When orthorhombic Tl₃VO₄ in Imm2, no. 44 is calculated with r2SCAN meta-GGA, the average volume per atom is 19.7 Å3/atom.
We ran r2SCAN meta-GGA on trigonal Nd₂₈C₂O₄₁ in P3̄, no. 147 and found that its average volume per atom is 15.6 Å3/atom.
We ran r2SCAN meta-GGA on cubic RbBaScWO₆ in F4̄3m, no. 216 and found that its average volume per atom is 13.5 Å3/atom.
We ran r2SCAN meta-GGA on Sc15Zr21B4C36 in P4mm and found that its average volume per atom is 12.8 Å3/atom.
When cubic Ni₉Si₁₆ in Fm3̄m, no. 225 is calculated with r2SCAN meta-GGA, the average volume per atom is 12.7 Å3/atom.
When Sc2Zr3CoNi4Sn5 in C2 is calculated with r2SCAN meta-GGA, the average volume per atom is 19.3 Å3/atom.
When rhombohedral CaSnSe₂ in R3̄m, no. 166 is calculated with r2SCAN+rVV10, the average volume per atom is 26.8 Å3/atom.
We ran r2SCAN meta-GGA on orthorhombic Zr₅OsTe₃ in Pnma, no. 62 and found that its average volume per atom is 27.6 Å3/atom.
When NaRhSn2 in I-42d is calculated with r2SCAN meta-GGA, the average volume per atom is 24.9 Å3/atom.
We ran r2SCAN meta-GGA on tetragonal LiY₄AlSi₂ in I4/mcm, no. 140 and found that its average volume per atom is 24.3 Å3/atom.
When MnCoPtGe in F-43m is calculated with r2SCAN meta-GGA, the average volume per atom is 13.7 Å3/atom.
We ran r2SCAN meta-GGA on Nb2OsAl3 in P63/mmc and found that its average volume per atom is 15.5 Å3/atom.
When monoclinic Be₂GaAlSbAsTe₂ in P2₁, no. 4 is calculated with r2SCAN+rVV10, the average volume per atom is 24.0 Å3/atom.
When monoclinic Lu₂MgPtO₆ in P2₁/c, no. 14 is calculated with r2SCAN meta-GGA, the average volume per atom is 11.2 Å3/atom.
We ran r2SCAN meta-GGA on orthorhombic BaMn₃O₄ in Cccm, no. 66 and found that its average volume per atom is 15.2 Å3/atom.
When LiCuZnSnS4 in I-4 is calculated with r2SCAN+rVV10, the average volume per atom is 20.1 Å3/atom.